| compound | space group | case | theory | remark | result |
|---|---|---|---|---|---|
| Ni4SnSiO8 | F-43m | under 4 GPa pressure | DD-r2SCANH | - | theoretical E_gap 3.51 eV |
| CoPdNi2 | R3m | - | r2SCAN meta-GGA | - | theoretical E_gap 0.00 eV |
| Sr6AuN | C2/m | - | MS-B86bl | doubtful: it includes the strain energy of another functional's geometry | E_f -0.32 eV atom⁻¹ |
| LiYCl4 | C2/m | -1% [010] uniaxial strain | r2SCAN+D3(BJ) | - | E_strained − E_unstrained 0.406 meV/atom; uniaxial stress (+ tensile, − compressive) -0.524 GPa |
| Hf2TiTe6 | P-3m1 | +2% biaxial strain in the (0001) plane, other dimensions held | HSE12s+SOC | - | theoretical E_gap 0.00 eV |
| Sr4PtAu | P-1 | - | GAM | - | average volume per atom 41.7 A^3/atom |
| ScCa2BiO6 | R3 | +1.12% shear, axes [0001] and [11-20] | r2SCAN meta-GGA | - | frequency of the lowest Γ-point optical mode (negative values denote imaginary frequencies) 169.7 cm⁻¹; ⟨ε∞⟩ 4.399; mean long-wavelength refractive index 2.098 |
| Na5InO4 | C2/m | - | GGA-PBEsol | doubtful | reciprocal of the direction-averaged inverse hole effective mass 1.816 mₑ |